Simulation summary

* CaGd<sub>4</sub>O<sub>7</sub> (P-1, triclinic): r²SCAN shifted to the HSE06 gap absorption threshold for vertical transitions at α = 1 μm⁻¹ 5.51 eV, theoretical energy difference ΔE (absorption onset minus band gap) 0.21 eV, absorption threshold for vertical transitions at α = 10 μm⁻¹ 6.01 eV, direct absorption coefficient at 589 nm 0.00 per μm, ideal solar cell efficiency for a 0.5 μm thick absorber with direct absorption only 0.0 %